Simulation summary

Q: What does BEEF-vdW give for B2 Ni1 Ta2 (P4/mbm) (compare: mixture)?
A: The BEEF-vdW formation energy is -0.643 eV atom⁻¹, the formation energy uncertainty from the BEEF-vdW ensemble is 0.095 eV atom⁻¹, the ensemble uncertainty of the reaction energy for formation from the competing phases is 11 meV atom⁻¹ and the proportion of ensemble members predicting it to be more stable than the competing-phase mixture is 0.0 %.

Q: What does BEEF-vdW give for Ga2 Nb1 Ti1 (I4/mmm) (compare: mixture)?
A: The BEEF-vdW formation energy is -0.359 eV atom⁻¹, the formation energy uncertainty from the BEEF-vdW ensemble is 0.103 eV atom⁻¹, the ensemble uncertainty of the reaction energy for formation from the competing phases is 24 meV atom⁻¹ and the proportion of ensemble members predicting it to be more stable than the competing-phase mixture is 9 %.